According to LDA, a CaF2-type nickel disilicide(110) slab (7.7 Å thick) (remark: doubtful) has a DOS near E_F (about ±0.2 eV) of 0.265 states/eV per atom.
According to LDA, the V(Si)[0] defect in tetragonal ordered Si0.5Ge0.25Sn0.25 (P-4m2, tetragonal) (+2.4% biaxial (001) strain, 32-atom supercell, elemental reference states) has an E_f of 2.05 eV.
At the MACE-MPA-0 (machine-learned potential) level, Zr2Sc2InGa (P-6m2) shows a Voigt–Reuss–Hill shear modulus of 44.02 GPa, a Young's modulus (Voigt–Reuss–Hill average) of 113.5 GPa, an elastic stiffness constant C11 of 140.4 GPa, an elastic stiffness constant C12 of 85.35 GPa, an elastic stiffness constant C13 of 41.46 GPa and an elastic stiffness constant C33 of 188.3 GPa.
According to PET-OMAD-S+D3(BJ) (machine-learned potential), the (10-10) surface of alpha-NaS (P-62m) (17.7 Å film) has a specific surface energy of 0.74 J/m².
According to GGA-PBEsol, a (111) film of Au (about 13 Å thick, with Ti for the outermost Au) (remark: doubtful) has a DOS near E_F (about ±0.2 eV) of 0.715 states/eV per atom.
According to vdW-DF-cx, trigonal GeSSe (P-3m1, trigonal) has a DOS near E_F (about ±0.4 eV) of 0.176 states/eV per atom.
At the GGA-PBEsol level, orthorhombic GaAl5Pt2Eu2 (Amm2, orthorhombic) shows an average distance from Al to its 4 nearest neighbors of 2.595 Å.
At the GGA-PBEsol level, a rhombohedral Si2CGe(11-20) slab (R3m, rhombohedral) (3.5 Å thick) shows a mean nearest-neighbor separation of 1.943 Å, a slab thickness d between the centres of the outermost atoms of 2.741 Å and a minimum distance between any two atoms of 1.815 Å.
According to HSE06@PBE, the V(H)[0] defect in a sheet of anhydrous lithium hydroxide (LiOH) (24-atom simulation cell) (remark: doubtful) has a theoretical largest energy gap near the Fermi level of 3.491 eV.
According to rVV10, a tetragonal Hf3Ge2(100) slab (P4/mbm, tetragonal) (3.5 Å thick) has a work function Φ of 4.12 eV.
According to GGA-PBE, a substitutional vanadium impurity at the Nb site in tetragonal Ru2MoNb (P4/mmm, tetragonal) (1 out of 8) (remark: doubtful: it includes the strain energy of another functional's geometry) has a substitutional energy of -0.03 eV.
According to AM05, the Zr(Sc) defect in wolframite-type scandium orthotantalate (1 out of 4) has a net spin magnetic moment per cell of 0.919 μ_B and a highest spin moment of any atom of 0.154 μ_B.
At the SevenNet-l3i5 (machine-learned potential) level, orthorhombic ordered Sn0.5Si0.5O2 (C222_1, orthorhombic) shows a B_0 of 8 GPa.
At the GGA-PBEsol level, the Hg(In) defect (3-fold site) in rhombohedral In2CS (R3m, rhombohedral) (7.14% Hg-doped) shows a cell length a of 3.792 Å, a c-axis length of 19.92 Å, an average of the 3 shortest interatomic distances from the doping site of 2.261 Å and a ΔV/V (per-atom volumes) of 0.388 %.
According to GGA-PBE, the N(O) defect (site 5 of 5) in monoclinic yttrium(III) oxide (1 out of 18) has a cell length a of 13.99 Å, a b-axis lattice constant of 3.518 Å, a c-axis length of 8.686 Å, an average of the 6 shortest interatomic distances from the doping site of 2.580 Å and a ΔV/V (per-atom volumes) of 0.379 %.
According to GGA-PBEsol, trigonal HgCd3Se2Te2 (P3m1, trigonal) has a cell length a of 4.457 Å and a c-axis length of 14.60 Å.
According to GGA-PBEsol, trigonal Ti2HfN3 (P-3m1, trigonal) has an elastic stiffness constant C33 of 490.4 GPa and an elastic stiffness constant C44 of 217.3 GPa.
According to PW91, monoclinic ordered Pt2Ge0.5Si0.5 (C2/m, monoclinic) has a DOS near E_F (about ±0.4 eV) of 0.279 states/eV per atom.
According to GGA-PBE, a trigonal Ag2BaS2(11-20) slab (P-3m1, trigonal) (8.6 Å thick) has an electron affinity χ of 2.89 eV.
According to GGA-PBE, the V(C)[0] defect (3-fold site) in hexagonal WSiC2 (P6_3mc, hexagonal) (32-atom supercell, elemental reference states) has an E_f of 1.77 eV.
According to r²SCAN, monoclinic ZrHfGeSi3 (C2, monoclinic) has a DOS near E_F (about ±0.4 eV) of 0.294 states/eV per atom.
According to SevenNet-l3i5 (machine-learned potential), an orthorhombic ordered Zr0.2Ti0.8N(001) slab (Immm, orthorhombic) (7.6 Å thick) has a specific surface energy of 2.53 J/m².
At the GGA-PBE level, monoclinic Al3Sc2YN6 (Cm, monoclinic) shows a crystallographic density D_x of 4.286 g/cc, a mean nearest-neighbor separation of 2.027 Å, a cell length a of 16.38 Å, a b-axis lattice constant of 3.140 Å, a c-axis length of 5.389 Å and an interaxial angle β in the conventional cell of 106.0 degrees.
At the vdW-DF-C09 level, monoclinic ZrGeSi4N8 (Pm, monoclinic) shows a directionally averaged hole effective mass (harmonic mean) of 1.378 m_e.
According to HSE06, γ-SnF2 (P41212) has a theoretical E_g^dir of 4.903 eV.
In experiments on NdAlO3 (R-3c), the formation enthalpy is -3.7189 eV/atom (perovskite, 298 K). At the MACE-MPA-0 (machine-learned potential) level, rhombohedral neodymium aluminum oxide (NdAlO3) (R-3c, rhombohedral) shows an E_form of -3.41 eV per atom.
According to GGA-PBEsol, the (111) facet of cubic cesium hexaiodostannate(IV) (Cs2SnI6) (Fm-3m, cubic) (6.7 Å thick) has a specific surface energy of 0.06 J/m².
At the SCAN level, Ba2TaSnO6 (P4/mmm) shows a DOS near E_F (about ±0.4 eV) of 0.135 states/eV per atom.
At the GGA-PBE level, the V(Hf)[0] defect (next to 2 C and 4 N) in tetragonal Hf2CN (P4/mmm, tetragonal) (32-atom supercell, elemental reference states) (remark: doubtful: it includes the strain energy of another functional's geometry) shows an E_f of 4.27 eV.
At the HSE06@PBE level, a sheet of Hf2ZrS3Se3 (Cm) (3 layers) shows a theoretical bandgap of 1.40 eV.
At the GGA-PBE level, K2BiSbO6 (P4/mmm) shows a cell length a of 4.168 Å, a c-axis length of 8.367 Å, a crystallographic density D_x of 5.769 g/cc, a mean nearest-neighbor separation of 2.216 Å and an average distance from Bi to its 6 nearest neighbors of 2.127 Å.
According to PET-OMat-S+D3(BJ) (machine-learned potential), a monoclinic AlGaS3(001) slab (C2/m, monoclinic) (13.8 Å thick) has a specific surface energy of 0.87 J/m².